First-principles data

B4PAsSb2 (space group R3m), -1% uniaxial strain along [11-20] / HSE06 / calculated band-gap energy 0.98 eV